* UPt2Ge2 (space group I4/mmm): PBEsol lattice constant a 4.088 Å, lattice constant c 10.57 Å, mass per unit volume 14.54 g/cm³, mean nearest-neighbour distance 2.580 Å